GeAs4STe6 (P-3m1) | DFT-LDA | calculated band gap Eg: 0.4 eV
Cd2HgS3 (Imm2) | MS2 | calculated minimum direct energy gap: 0.810 eV